Calculated properties

Q: What does HSE06 give for an interstitial Ni atom (Niᵢ) in BiSbTe₃ (No. 10) (an ordered alloy)?
A: The d_min(Ni–Te), q = +2 is 2.77 Å, the d_min(Ni–Te), q = +1 is 2.61 Å and the d_min(Ni–Sb), q = 0 is 2.55 Å.

Q: What does RPBE on r2SCAN geometries give for In diffusion via vacancies in MoP (No. 187) (on P's site, paired with a vacancy of P) (remark: not checked against measurements; activation energies built on it missed their lab check)?
A: The migration barrier within the (001) plane is 1.85 eV, the upper bound on the migration barrier for three-dimensional diffusion is 4.08 eV and the highest saddle-point energy for solute jumps, relative to the most stable solute–vacancy pair is 1.85 eV.

Task: estimate the DD-PBE0 on HSE06 geometries result for an interstitial Ta atom (Taᵢ) in corundum (Al₂O₃) (charge +1, spin 1, about S6 symmetry, nucleus: Ta with 6 O at 2.15 Å and 2 Al at 2.30 Å, part of the defect and with the most spin) (remark: transition-metal guests' couplings missed their lab check; much of the isotropic part may be the PAW potential's error; the PAW potential made test molecules' isotropic parts too large; the orbital term is left out, and may be large; the isotropic part lacks core polarization).
Answer: isotropic hyperfine coupling constant of ¹⁸¹Ta -638 MHz

Task: estimate the r2SCAN + transition-state theory result for Cl_O in a-In₂O₃ (mean over sites) (remark: a learned potential made the glass; not checked against measurements; a lower hop is often missed; one hop doesn't show how mobile it is).
Answer: decimal logarithm of the per-second rate for Cl hopping to another site over the lowest barrier, charge +1, at 100 °C -0.8, decimal logarithm of the per-second rate for Cl hopping to another site over the lowest barrier, charge +1, at 250 °C 3.3 and decimal logarithm of the per-second rate for Cl hopping to another site over the lowest barrier, charge +1, at 400 °C 5.5

Task: estimate the TASK result for oxygen vacancy near the a-HfO₂/a-In₃GaZn₂O₈ interface (0.1 Å into the amorphous HfO2 from interface 1) (remark: one site in one model; one charge is only metastable; the defect moves or rebonds away from this site; a lower structure may be missing; the same calculation in HSE06 missed its lab check).
Answer: (+2/0) charge transition level above the VBM of amorphous In₃GaZn₂O₈ 2.11 eV

Q: What does r2SCAN on r2SCAN+rVV10 geometries give for a surface As atom (bonded to 2 Ga and In, and to Mo of the adsorbate; 0.4 Å below the adsorbate-free surface's top heavy atom) beside intact adsorbed MoO2Cl2 on pristine In₀.₅Ga₀.₅As(110) (coverage 0.69 per nm²) (remark: the alloy is an ordered stand-in)?
A: The Bader effective charge of arsenic in the ground state is -0.69 e and the net Bader charge of the core-ionized arsenic atom, core-hole charge included is -0.76 e.

Q: What does optB88-vdW//rev-vdW-DF2 give for MoCl₅* → MoCl₄* + Cl* on Mo-precovered, Si-terminated Mo₃Si(110) (17.7 Mo/nm²) (1.35 nm² cell) (remark: the same calculation in rev-vdW-DF2 missed its lab check on clean surfaces' barriers; a reactant or product has no intact minimum; further bonds break past the saddle)?
A: The TS energy vs. gas-phase reactant is -7.94 eV.

Task: estimate the DD-PBE0 on r2SCAN geometries result for Zn_i in amorphous GeO₂ (mean over cells' lowest sites) (remark: not checked against measurements; a learned potential made the glass).
Answer: trap level Et − Ev (2+/0) 4.63 eV

Q: What does RPBE on r2SCAN geometries give for Ca diffusion via vacancies in RuSi (No. 221) (on Ru's site, paired with a vacancy of Ru) (remark: the same calculation in r2SCAN missed its lab check; may not be converged with the cell's size; an upper bound)?
A: The Ea for diffusion at constant cv is 2.77 eV.

Task: estimate the HSE06 result for a complex of Si substituting for B and a vacancy on the N sublattice (Si_{B}–V_{N}) in BN (No. 216) (charge 0, spin 1, about C3v symmetry, nucleus: N with 4 B at 1.54 to 1.57 Å, 2.8 Å from the atom with the most spin, mean of 6 alike) (remark: the sign means little, as η is near 1).
Answer: quadrupolar coupling constant CQ for nitrogen-14 0.21 MHz and quadrupolar asymmetry parameter ηQ 1

Q: What does r2SCAN give for K substituting for Hf (K_{Hf}) in ordered Hf₀.₅Zr₀.₅O₂ (No. 4) (an ordered alloy)?
A: The potassium Bader net charge at a total defect charge of +2 is 0.84 e, the potassium Bader net charge at a total defect charge of +1 is 0.83 e, the potassium Bader net charge at a total defect charge of -1 is 0.82 e and the potassium Bader net charge at a total defect charge of -3 is 0.79 e.

Q: What does PBEsol on HSE06 geometries give for a complex of C substituting for O and F substituting for O (C_{O}–F_{O}) in polar orthorhombic HfO₂ (No. 29) (charge +2, spin 1/2, on the O site with 3 Hf at a mean 2.10 Å and the O site with 3 Hf at a mean 2.10 Å, about C1 symmetry) (remark: the electron may be partly the host's own)?
A: The total spin population on the C atoms is 0.58 electrons, the total spin population on the F atoms is 0.02 electrons, the total spin population on the Hf atoms is 0.14 electrons and the total spin population on the O atoms is 0.26 electrons.

Q: What does HSE06 give for an interstitial B atom (Bᵢ) in ordered Mg₀.₇₅Cd₀.₂₅Te (No. 215) (an ordered alloy) (remark: a lower state may be missing; spin-orbit coupling matters here, and is left out; the host's gap may be too narrow; this method missed its lab check)?
A: The trap level Et − Ev (3+/+) is 0.91 eV, the trap depth Ec − Et (3+/+) is 1.84 eV, the trap level Et − Ev (+/0) is 1.75 eV, the trap depth Ec − Et (+/0) is 1.00 eV, the trap level Et − Ev (0/−) is 2.17 eV and the trap depth Ec − Et (0/−) is 0.58 eV.

Task: estimate the r2SCAN + one-dimensional multiphonon theory with HSE06 coupling result for Ni substituting for Cd (Ni_{Cd}) in sphalerite-type CdTe (net spin 2 μB at charge 0 and 1 μB at charge -1) (remark: other routes probably dominate; depends on where the coupling is taken; such values missed their lab check badly, and real capture can be far faster).
Answer: electron trapping cross-section at 300 K, direct multiphonon mechanism, trap charge 0 before capture 6.9e-22 cm²

Q: What does CCSD(T)//ωB97X-D3(BJ) give for the gas-phase oxidative addition Rh(EtCp) + HBr → RhH(EtCp)Br (remark: the same calculation in ωB97M-V missed its lab check on transition metals' reaction enthalpies)?
A: The molar reaction enthalpy ΔrH at T = 298 K is -249.6 kJ/mol.

Q: What does harmonic transition-state theory on rev-vdW-DF2 give for the decomposition of AlH(CH₃)₂* to Al(CH₃)₂* + H* over Al/Co-terminated CoAl(110) in the presence of coadsorbed CH₂CHCH₂ (3.3 nm⁻²) (0.91 nm² cell) (remark: this method missed its lab check on clean surfaces' barriers)?
A: The log10 of the forward rate constant in s⁻¹ at 200 °C is 11.3, the log10 of the forward rate constant in s⁻¹ at 300 °C is 11.6, the log10 of the forward rate constant in s⁻¹ at 400 °C is 11.9, the log10 of the backward rate constant in site⁻¹ s⁻¹ at 300 °C and unit coverages is 9.0 and the log10 of the reactive sticking probability at 300 °C, assuming no blocking by the layer is 0.0.

Task: estimate the transition-state theory on r2SCAN+rVV10 result for the reaction Ga-O + NH3 → Ga-NH2 + H-O of one molecule with one Ga-O bond in InGaZnO₄ in non-crystalline form (at one 1.84 Å bond picked as typical, with the attacked Ga bonded to 4 O, and the leaving O to 2 Ga and 1 Zn at angles of 111° and 113° to the bond) (remark: not checked against measurements; a learned potential made the glass; other bonds change too; includes the molecule's move from another atom, where it may react more easily; the attacked bond doesn't fully break; no tunnelling or back reaction).
Answer: log10 of the pre-exponential factor in s⁻¹ at 25 °C, including the zero-point contribution 14.8, log10 of the pre-exponential factor in s⁻¹ at 400 °C, including the zero-point contribution 13.9 and log10 of the pre-exponential factor in s⁻¹ at 900 °C, including the zero-point contribution 13.7

Task: estimate the harmonic transition-state theory on r2SCAN+rVV10//rev-vdW-DF2 result for the dissociation of adsorbed MoO₂I₂ into adsorbed MoO₂I and I on Mo/Si-terminated tetragonal MoSi₂(110) (remark: the same calculation in rev-vdW-DF2 missed its lab check on barriers; it probably has a faster way to split).
Answer: log10 of the forward rate constant in s⁻¹ at 200 °C 10.2, log10 of the forward rate constant in s⁻¹ at 300 °C 10.5, log10 of the forward rate constant in s⁻¹ at 400 °C 10.8, log10 of the backward rate constant in site⁻¹ s⁻¹ at 300 °C and unit coverages 11.4 and log10 γ at 300 °C, γ = reaction probability per gas-surface collision 0.0

Q: What does r2SCAN give for a Ga atom (neighbours O at 1.84, 1.88 and 1.92 Å; H at 1.55 Å; nearest metal In at 3.02 Å; 1.55 Å from the defect) at interstitial H (charge -1; as H on metal; nearest metals Ga at 1.5 Å, In at 2.3 Å, Ga at 3.2 Å, In at 3.3 Å and Ga at 3.3 Å) in amorphous indium gallium oxide with an atomic In:Ga ratio of 1:1 (remark: such values missed their lab check; a learned potential made the glass; usually not the lowest form at this charge)?
A: The ⁷¹Ga quadrupolar coupling constant C_Q is -29.4 MHz and the ηQ is 0.58.

Q: What does RPBE//rev-vdW-DF2 give for the reaction 12 CoSi2(s) + Co(Me-amd)2(g) → Si3N4(s) + 13 CoSi(s) + 8 SiC(s) + 9 H2(g) (Me-amd: N,N'-dimethylacetamidinate) (remark: this method missed its lab check, putting depositions too far uphill)?
A: The reaction Gibbs energy at 200 °C with all gaseous species at partial pressures of 1 bar is -12.03 eV, the reaction Gibbs energy at 300 °C with all gaseous species at partial pressures of 1 bar is -12.67 eV and the reaction Gibbs energy at 400 °C with all gaseous species at partial pressures of 1 bar is -13.31 eV.

Q: What does r2SCAN ΔSCF on HSE06 geometries give for a Hf atom (bonded to 6 O at 1.95 to 2.32 Å; 2.7 Å from the defect's centre; 1.3 Å into the orthorhombic Hf0.5Zr0.5O2 from the interface) at an O vacancy (charge +2; 3.0 Å into the orthorhombic Hf0.5Zr0.5O2 from the interface) in a stack of o-Hf₀.₅Zr₀.₅O₂(100) on a-SiO₂ (remark: atoms' shifts narrowly missed their lab check; one small model of the interface; the alloy is an ordered stand-in; the frozen core made Hf's shifts 21% too large in test molecules)?
A: The Hf 4f CLS vs. the same atom with the defect absent is 0.28 eV.

Q: What does HSE06 on r2SCAN geometries give for 4H-SiC (P63mc) with Ti on 2.78% of the Si sites (1.3×10²¹ cm⁻³) (periodic array of neutral dopants, site beside 4 C (quasi-cubic), at the undoped r2SCAN lattice, site symmetry 3m, no spin-orbit coupling) (remark: this method missed its lab check; another form is close in energy, and other methods may prefer it; other states lie between the host-like edges)?
A: The calculated Eg(doped) − Eg(undoped), taken between host-like band edges is 0.010 eV.

Task: estimate the HSE06 (partly with r2SCAN force constants) + T-matrix and Boltzmann transport result for an interstitial Fe atom (Feᵢ) in wurtzite GaN (charge +3, 5 unpaired electrons, no free-carrier scattering, 1e20 defects/cm³, averaged over directions) (remark: the same calculation in r2SCAN missed its lab check on dopants that give free carriers; the defect's scattering is probably a little low; leaves out scattering by the defect's spin or reorientation).
Answer: κL (300 K, boundary MFP 20 nm) 13.5 W/m·K, κL (300 K, boundary MFP 100 nm) 25.5 W/m·K and κL (300 K, boundary MFP 1000 nm) 46.4 W/m·K

Experimentally, Co (hcp, P63/mmc) has a work function of 5 eV.
Q: What does RPBE on rescaled PBEsol geometries give for a (303̄4) slab of Co (No. 194) (unreconstructed, terrace ending in a close pair of planes, vicinal to (10-11), second lowest-energy edge termination in PBEsol, whose least coordinated atom is Co with 7 neighbours) (remark: not checked against measurements)?
A: The vacuum work function is 4.49 eV.